First-principles data

crystal, space group, system, method, remark, result
LaScNi10, Pmmm, "neutral La-on-Ni antisite (site 1 of 5), 24-atom cell", r2SCAN meta-GGA, -, density of states within about 0.4 eV of the Fermi level 0.855 states/eV per atom; spin polarisation near the Fermi level -35.10 %; net spin moment of the cell 4.623 μB; largest spin moment on one atom 0.474 μB
Mg2Pb5S7, No. 12, "neutral Va(S) (site 3 of 4), simulation box of 42 atoms", r2SCANh, -, computed widest gap near the Fermi level 0.676 eV; computed gap between filled and empty levels 0.676 eV
ordered Hg0.5Zn0.5S0.5Se0.5(11-20) slab, No. 160, 6.0 Å thick layer, HSE06 hybrid DFT, -, ionization potential 6.26 eV
NaGaTe2, No. 122, -, GGA-PBEsol, -, density 4.373 g/cm³; mean distance to the nearest neighbour 2.736 Å; lattice constant a 7.173 Å; lattice constant c 10.27 Å; mean distance from Na to its 4 nearest neighbours 3.103 Å
MgScCo4B4, No. 123, "neutral Va(Mg), 40-atom cell, μ_i = μ_i(pure element)", GGA-PBEsol, -, defect formation energy 2.73 eV
TiPdSi, Pnma, "Nb substituting for Ti, 1 in 8", DFT-LDA, doubtful: it includes the strain energy of another functional's geometry, substitution energy 0.47 eV
L12 PtNi3, -, "Rh(Pt), 1 out of 8", AM05, doubtful, net spin moment of the cell 19.17 μB
Ge3Si6C(11-20) slab, No. 160, 7.5 Å thick layer, optPBE-vdW, doubtful: it includes the strain energy of another functional's geometry, surface energy 0.95 J/m²